DFT results

Calculations on MgBeSe2 [No. 122] with HSE06 hybrid DFT yield a κ_lat (a axis, 300 K, HSE06 BTE) of 20.08 W/(m K), a lattice thermal conductivity along the b axis at 300 K from the Boltzmann transport equation with HSE06 of 20.08 W/(m K), a c-axis κ_l at T = 300 K obtained by solving the BTE at the HSE06 level of 17.30 W/(m K), a cutoff MFP giving half of the total lattice thermal conductivity at 300 K by the BTE with the HSE06 hybrid functional of 123.1 nm, an isotopically pure mean κ_L at 300 K (HSE06, BTE) of 21.10 W/(m K) and a τ_4ph⁻¹/τ_tot⁻¹ for heat-carrying phonons at T = 300 K (HSE06, Boltzmann equation) of 7.0 %.
With HSE06 hybrid DFT, we obtain for Sr2GaN [No. 62] (remark: without scattering by electrons; metallic, and in good metals electrons carry most of the heat; the lattice part leaves out scattering by electrons, so may be too high) a κ_lat (a axis, 300 K, HSE06 BTE) of 1.47 W/(m K), a lattice thermal conductivity along the b axis at 300 K from the Boltzmann transport equation with HSE06 of 2.01 W/(m K), a c-axis κ_l at T = 300 K obtained by solving the BTE at the HSE06 level of 1.49 W/(m K), an isotopically pure mean κ_L at 300 K (HSE06, BTE) of 1.66 W/(m K) and a HSE06 BTE lattice thermal conductivity κ_L in the best-conducting direction at 300 K of 2.01 W/(m K).
Calculations on Zn2SnSiP4 [No. 82] with HSE06 hybrid DFT yield a κ_lat (a axis, 300 K, HSE06 BTE) of 28.44 W/(m K), a lattice thermal conductivity along the b axis at 300 K from the Boltzmann transport equation with HSE06 of 28.44 W/(m K), a c-axis κ_l at T = 300 K obtained by solving the BTE at the HSE06 level of 25.79 W/(m K), a cutoff MFP giving half of the total lattice thermal conductivity at 300 K by the BTE with the HSE06 hybrid functional of 512.7 nm, an isotopically pure mean κ_L at 300 K (HSE06, BTE) of 28.97 W/(m K) and a τ_4ph⁻¹/τ_tot⁻¹ for heat-carrying phonons at T = 300 K (HSE06, Boltzmann equation) of 7.4 %.
Calculations on Ca2BN [C2/m] with HSE06+D3 (remark: without scattering by electrons; metallic, and in good metals electrons carry most of the heat; the lattice part leaves out scattering by electrons, so may be too high) yield a κ_lat (a axis, 300 K, HSE06 BTE) of 4.25 W/(m K), a lattice thermal conductivity along the b axis at 300 K from the Boltzmann transport equation with HSE06 of 15.95 W/(m K), a c-axis κ_l at T = 300 K obtained by solving the BTE at the HSE06 level of 10.31 W/(m K), a HSE06 BTE lattice thermal conductivity κ_L in the best-conducting direction at 300 K of 15.95 W/(m K) and an isotopically pure mean κ_L at 300 K (HSE06, BTE) of 11.71 W/(m K).
Calculations on CaLaAl3O7 [P21] with HSE06 hybrid DFT yield a κ_lat (a axis, 300 K, HSE06 BTE) of 1.57 W/(m K), a lattice thermal conductivity along the b axis at 300 K from the Boltzmann transport equation with HSE06 of 1.92 W/(m K), a c-axis κ_l at T = 300 K obtained by solving the BTE at the HSE06 level of 1.98 W/(m K), a cutoff MFP giving half of the total lattice thermal conductivity at 300 K by the BTE with the HSE06 hybrid functional of 7.1 nm, an isotopically pure mean κ_L at 300 K (HSE06, BTE) of 1.83 W/(m K) and a τ_4ph⁻¹/τ_tot⁻¹ for heat-carrying phonons at T = 300 K (HSE06, Boltzmann equation) of 17.6 %.
With HSE06 hybrid DFT, we obtain for CaCu2O2 [No. 62] a κ_lat (a axis, 300 K, HSE06 BTE) of 3.53 W/(m K), a lattice thermal conductivity along the b axis at 300 K from the Boltzmann transport equation with HSE06 of 3.70 W/(m K), a c-axis κ_l at T = 300 K obtained by solving the BTE at the HSE06 level of 3.70 W/(m K), a cutoff MFP giving half of the total lattice thermal conductivity at 300 K by the BTE with the HSE06 hybrid functional of 25.5 nm, an isotopically pure mean κ_L at 300 K (HSE06, BTE) of 3.68 W/(m K) and a τ_4ph⁻¹/τ_tot⁻¹ for heat-carrying phonons at T = 300 K (HSE06, Boltzmann equation) of 14.4 %.
With HSE06 hybrid DFT, we obtain for Be2SnGeP4 [I-4] a κ_lat (a axis, 300 K, HSE06 BTE) of 43.93 W/(m K), a lattice thermal conductivity along the b axis at 300 K from the Boltzmann transport equation with HSE06 of 43.93 W/(m K), a c-axis κ_l at T = 300 K obtained by solving the BTE at the HSE06 level of 37.72 W/(m K), a cutoff MFP giving half of the total lattice thermal conductivity at 300 K by the BTE with the HSE06 hybrid functional of 452.4 nm, an isotopically pure mean κ_L at 300 K (HSE06, BTE) of 50.27 W/(m K) and a τ_4ph⁻¹/τ_tot⁻¹ for heat-carrying phonons at T = 300 K (HSE06, Boltzmann equation) of 5.0 %.
Calculations on GaVF6 [No. 148] with HSE06 hybrid DFT (remark: without scattering by spins) yield a κ_lat (a axis, 300 K, HSE06 BTE) of 6.76 W/(m K), a lattice thermal conductivity along the b axis at 300 K from the Boltzmann transport equation with HSE06 of 6.76 W/(m K), a c-axis κ_l at T = 300 K obtained by solving the BTE at the HSE06 level of 9.10 W/(m K), an isotopically pure mean κ_L at 300 K (HSE06, BTE) of 7.55 W/(m K) and a HSE06 BTE lattice thermal conductivity κ_L in the best-conducting direction at 300 K of 9.10 W/(m K).
With HSE06 hybrid DFT, we obtain for LiFeGe2O6 [No. 15] (remark: without scattering by spins) a κ_lat (a axis, 300 K, HSE06 BTE) of 4.45 W/(m K), a lattice thermal conductivity along the b axis at 300 K from the Boltzmann transport equation with HSE06 of 4.26 W/(m K), a c-axis κ_l at T = 300 K obtained by solving the BTE at the HSE06 level of 7.20 W/(m K), an isotopically pure mean κ_L at 300 K (HSE06, BTE) of 5.55 W/(m K) and a HSE06 BTE lattice thermal conductivity κ_L in the best-conducting direction at 300 K of 7.95 W/(m K).
Calculations on Cs2LiLa(BO3)2 [Pbcm] with HSE06 hybrid DFT yield a κ_lat (a axis, 300 K, HSE06 BTE) of 0.61 W/(m K), a lattice thermal conductivity along the b axis at 300 K from the Boltzmann transport equation with HSE06 of 0.76 W/(m K), a c-axis κ_l at T = 300 K obtained by solving the BTE at the HSE06 level of 1.02 W/(m K), a cutoff MFP giving half of the total lattice thermal conductivity at 300 K by the BTE with the HSE06 hybrid functional of 3.5 nm, an isotopically pure mean κ_L at 300 K (HSE06, BTE) of 0.81 W/(m K) and a τ_4ph⁻¹/τ_tot⁻¹ for heat-carrying phonons at T = 300 K (HSE06, Boltzmann equation) of 20.6 %.
With HSE06 hybrid DFT, we obtain for CdNi2TeO6 [R3] (remark: without scattering by spins) a κ_lat (a axis, 300 K, HSE06 BTE) of 5.72 W/(m K), a lattice thermal conductivity along the b axis at 300 K from the Boltzmann transport equation with HSE06 of 5.72 W/(m K), a c-axis κ_l at T = 300 K obtained by solving the BTE at the HSE06 level of 5.42 W/(m K), an isotopically pure mean κ_L at 300 K (HSE06, BTE) of 5.69 W/(m K) and a HSE06 BTE lattice thermal conductivity κ_L in the best-conducting direction at 300 K of 5.72 W/(m K).
With HSE06 hybrid DFT, we obtain for YAlTeO6 [No. 163] a κ_lat (a axis, 300 K, HSE06 BTE) of 12.70 W/(m K), a lattice thermal conductivity along the b axis at 300 K from the Boltzmann transport equation with HSE06 of 12.70 W/(m K), a c-axis κ_l at T = 300 K obtained by solving the BTE at the HSE06 level of 9.67 W/(m K), a cutoff MFP giving half of the total lattice thermal conductivity at 300 K by the BTE with the HSE06 hybrid functional of 45.8 nm, an isotopically pure mean κ_L at 300 K (HSE06, BTE) of 11.79 W/(m K) and a τ_4ph⁻¹/τ_tot⁻¹ for heat-carrying phonons at T = 300 K (HSE06, Boltzmann equation) of 2.4 %.